Calculated properties

PBE+U run on Mg3GdNi8 (space group #160) finished: total magnetic moment per atom = 0.5 Bohr magnetons per atom
DFT-PBE run on KNaNiF4 (space group #42), (110) biaxial strain, ε = -2% finished: total magnetic moment per atom = 0.0 Bohr magnetons per atom
DFT-PBEsol run on Fe2CoPtNi4 (space group #25) finished: total magnetic moment per atom = 1.3 Bohr magnetons per atom
BLYP run on WV3O8 (space group #12) finished: total magnetic moment per atom = 0.4 Bohr magnetons per atom
DFT (LDA) run on Ni2CoPd (space group #187) finished: total magnetic moment per atom = 0.8 Bohr magnetons per atom
HSEsol run on Sr2RuSnO6 (space group #87) finished: total magnetic moment per atom = 0.2 Bohr magnetons per atom
PW91 run on MnZnS2 (space group #8), (010) biaxial strain, ε = -1.5% finished: total magnetic moment per atom = 0.0 Bohr magnetons per atom
DFT-PBE run on Sc4Mn2In5 (space group #72) finished: total magnetic moment per atom = 0.5 Bohr magnetons per atom